Calculated properties

We ran PBEsol0+SOC on NbO6SnTa in C2 and found that its energy of mixing from Ta2SnO6 and Nb2SnO6 in the C2/c structure is 0.363 meV/atom.